ScNb2CN2 (P-3m1); r2SCAN; K0 271 GPa
cobalt(II) sulfide (CoS) (F-43m); r2SCAN; K0 69 GPa
ZrRuRhAl (P4/nmm); r2SCAN; K0 202 GPa
Mn3SnGe2 (P6/mmm); r2SCAN; K0 70 GPa
La3Pd6Ga2 (Im-3m); r2SCAN; K0 78 GPa
TlCoAsO4 (P2_1); r2SCAN+U; K0 39 GPa
Ti2Ta (P6/mmm); r2SCAN; K0 137 GPa
CaZnAlGe2 (P3m1); r2SCAN; K0 60 GPa
ScAlTeO6 (P321); r2SCAN; K0 189 GPa
LiMg4Cu4Ge4 (P-43m); r2SCAN+rVV10; K0 83 GPa
Mo3Tc4RuAl2 (P4/mmm); PBEsol; K0 258 GPa
Cd3MnO4 (Pm-3m); r2SCAN+U; K0 151 GPa